Computed values

crystal  symmetry  lab value  theory  remark  result
Mg₆Rh₅Bi  Immm, orthorhombic  -  DFT-r2SCAN  -  real dielectric function ε1(633 nm) -11; imaginary part of the relative permittivity at 633 nm 17
Ba4GaIr2O10  Cmc21  -  DFT-r2SCAN  -  C11 178 GPa; C12 75.7 GPa; C13 60.6 GPa; C22 157 GPa; C23 85.7 GPa; C33 158 GPa
Ag₄BiP₁₀  R3m, rhombohedral  -  DFT-r2SCAN  -  C11 85.7 GPa; C12 42.3 GPa; C13 38.3 GPa; C33 137 GPa; C44 28.8 GPa; C14 11.2 GPa
tausonite (SrTiO₃)  -  shear modulus 115 GPa, Young's modulus 267 GPa, Poisson's ratio 0.24, density 5.13 g/cm³ (specific gravity), bulk modulus 174 GPa (cubic perovskite, adiabatic)  DFT-r2SCAN  -  shear modulus μ 122 GPa; elastic modulus 302 GPa; transverse contraction ratio 0.23; density 5.11 g/cm^3; bulk modulus −V(∂P/∂V) 190 GPa; elastic anisotropy index Aᵁ 0.00
Y₅Rh₆In  Immm, orthorhombic  -  DFT-r2SCAN  -  wavelength of the dip in R(λ) 450 nm; reflectance at the dip 34 %
Nb₂MoS₆  C2/m, monoclinic  -  r²SCAN+rVV10  -  perceptual lightness L* 71; CIELAB a* -7; CIELAB b* (+ yellow, − blue) 10; CIE 1976 a,b chroma 13
MnFe₅Rh₆  Cmmm, orthorhombic  -  DFT-r2SCAN  -  E_f -0.28 eV/atom
Sr₂CuAg  Amm2, orthorhombic  -  DFT-r2SCAN  -  C11 52.7 GPa; C12 24.0 GPa; C13 21.8 GPa; C22 45.6 GPa; C23 21.4 GPa; C33 38.7 GPa
Na4P2O7  P212121  refractive index 1.477 (single crystal, at 589 nm, middle principal value), refractive index 1.475 (single crystal, at 589 nm, least principal value)  r²SCAN shifted to the HSE06 gap  -  refractive index along the a axis at 589 nm 1.51; real part of the refractive index for E ∥ b at 589 nm 1.51; index of refraction along c at a wavelength of 589 nm 1.50
EuDy2S4  Pnma  -  DFT-r2SCAN  4f levels left out  energy above the hull (EAH) 0.0 meV atom⁻¹; density 5.99 g/cm^3; net moment μ_net not counting the dysprosium 4f electrons 0.00 μB per formula unit
ZnInAlS4  I-4  -  DFT-r2SCAN  -  me* (∥ ab) 0.26 m_0; electron effective mass along the c axis 0.37 m_0
Ba₂Ga₅Ge  Cmcm, orthorhombic  -  DFT-r2SCAN  -  5d-projected local density of states at the Fermi level per eV per barium atom 0.34; 4s-projected local density of states at the Fermi level per eV per gallium atom 0.037; 4p-projected local density of states at the Fermi level per eV per gallium atom 0.22; 4s-projected local density of states at the Fermi level per eV per germanium atom 0.030; 4p-projected local density of states at the Fermi level per eV per germanium atom 0.30